DFT results

ordered In$_{0.125}$Al$_{0.875}$N [Cm], Co$_{i}$ defect, chemically ordered alloy; r2SCAN (remark: a lower state may be missing); Co local moment for q = +1 (PAW sphere): 1.76 μB; Co local moment for q = 0 (PAW sphere): 0.92 μB
MgAl2O4 spinel [Fd-3m], Co on Mg's site; r2SCAN; Co local moment for q = 0 (PAW sphere): 2.64 μB; Co local moment for q = -1 (PAW sphere): 1.87 μB
B$_4$C [Cm], Co$_{i}$ defect; r2SCAN (remark: a lower state may be missing); Co local moment for q = 0 (PAW sphere): 0.69 μB
tausonite (SrTiO$_3$), Co$_{Ti}$ defect; r2SCAN; Co local moment for q = +2 (PAW sphere): 1.61 μB; Co local moment for q = +1 (PAW sphere): 1.38 μB; Co local moment for q = 0 (PAW sphere): 0.88 μB; Co local moment for q = -2 (PAW sphere): 2.66 μB; Co local moment for q = -3 (PAW sphere): 2.35 μB
periclase (MgO), Co$_{i}$ defect; r2SCAN (remark: a lower state may be missing); Co local moment for q = +2 (PAW sphere): 2.33 μB; Co local moment for q = +1 (PAW sphere): 1.76 μB; Co local moment for q = 0 (PAW sphere): 0.95 μB